tetragonal Cd2SSe (P-4m2), under uniaxial strain of +2% in the [001] direction by AM05 -> hole mass (harmonic mean over directions) 0.199 m_e, energy relative to the unstrained cell 0.706 meV/atom, uniaxial stress, positive in tension 0.542 GPa
hexagonal lithium phosphide (P63/mmc), under biaxial strain of +2% in the (11-20) plane by DFT-r2SCAN -> hole mass (harmonic mean over directions) 0.600 m_e, energy relative to the unstrained cell 3.501 meV/atom, mean in-plane stress, positive in tension 1.858 GPa
LuYO3 (P3m1) by DFT-PBE -> hole mass (harmonic mean over directions) 0.894 m_e
trigonal cesium rubidium iodide Cs2RbI3 (P-3m1) by DFT-PBEsol -> hole mass (harmonic mean over directions) 0.851 m_e, shear modulus (Hill average) 7.61 GPa, Young's modulus (Hill average) 19.11 GPa, highest zone-centre vibration of the computed cell 65.06 cm⁻¹, energy of mixing from CsI and RbI in the Pm-3m structure 3.932 meV/atom, Poisson's ratio (Hill average) 0.255
monoclinic magnesium zinc selenide MgZnSe2 (Cm) by DFT-PBEsol -> hole mass (harmonic mean over directions) 0.365 m_e, shear modulus (Hill average) 19.26 GPa, Young's modulus (Hill average) 51.78 GPa, highest zone-centre vibration of the computed cell 306.8 cm⁻¹, energy of mixing from ZnSe and MgSe in the P63mc structure 15.99 meV/atom, Poisson's ratio (Hill average) 0.344
trigonal GaAl2P2As (P3m1) by rSCAN -> hole mass (harmonic mean over directions) 0.240 m_e
B1 strontia, ε_biax = +2.25% in the (001) plane, all other strains zero by GLLB-SC (remark: doubtful) -> hole mass (harmonic mean over directions) 1.206 m_e
magnesite (magnesium carbonate), under biaxial strain of -1% in the (0001) plane by TPSS -> hole mass (harmonic mean over directions) 3.023 m_e, energy relative to the unstrained cell 1.903 meV/atom, mean in-plane stress, positive in tension -2.878 GPa
tetragonal AlBAs2 (P-4m2) by PBE+D3(BJ) -> hole mass (harmonic mean over directions) 0.223 m_e
trigonal magnesium zinc sulfide MgZn2S3 (P3m1) by DFT-PBEsol -> hole mass (harmonic mean over directions) 0.423 m_e
orthorhombic SnSiO4 (Cmmm), lattice fixed to that of SnGeO4 by DFT-PBEsol -> hole mass (harmonic mean over directions) 1.468 m_e
Li2CN2 (I4/mmm) by DFT-PBEsol -> hole mass (harmonic mean over directions) 1.108 m_e, shear modulus (Hill average) 15.35 GPa, Young's modulus (Hill average) 41.91 GPa, elastic constant C11 63.27 GPa, elastic constant C12 31.59 GPa